r2SCAN+rVV10 predicts that rhombohedral Pb$_{2}$SrAs$_{2}$ (space group R-3m) has a mean atoms-in-molecules (AIM) basin volume for Sr of 19.7 Å³, a mean atoms-in-molecules (AIM) basin volume for Pb of 30.9 Å³ and a mean atoms-in-molecules (AIM) basin volume for As of 34.1 Å³.
DFT-r2SCAN gives tetragonal Al$_{4}$Co$_{5}$Si (space group P4/mmm) a mean atoms-in-molecules (AIM) basin volume for Co of 16.3 Å³, a mean atoms-in-molecules (AIM) basin volume for Al of 4.8 Å³ and a mean atoms-in-molecules (AIM) basin volume for Si of 10.6 Å³.